Computed values

| crystal | symmetry | functional | result |
|---|---|---|---|
| CaV2SiO6 | Cc | r²SCAN+U | density 3.81 g/cm³ |
| tetragonal In<sub>2</sub>Ag<sub>4</sub>Gd | I4/mmm | r2SCAN | density 9.44 g/cm³; energy above competing phases 66 meV/atom; cohesive energy 3.09 eV/atom; states at Fermi level 0.34 per eV per atom |